Calculated properties

| Crystal | Case | Theory | Remark | Height difference h between the uppermost and lowermost atomic planes [Å] | ΔV (vacuum above minus vacuum below) [V] |
|---|---|---|---|---|---|
| CuInP2S6-type monolayer of AgScP2Se6 | P up, relaxed from a polar starting geometry | r2SCAN+rVV10 | not checked against measurements; it has no polar well | 3.51 | 0.002 |